Simulation summary

crystal  symmetry  functional  result
CuGe2Bi3  No. 44  PET-MAD-S 1.6 (machine-learned potential)  formation energy 0.2 eV per atom
Ba10InGa intermetallic  No. 139  rev-vdW-DF2  formation energy -0.2 eV per atom
CdY2SiO6  No. 148  r²SCAN  volume 12 Å³ per atom
In4AlN2As3  No. 160  SCAN+rVV10  density of states within about 0.2 eV of the Fermi level 0.100 states/eV per atom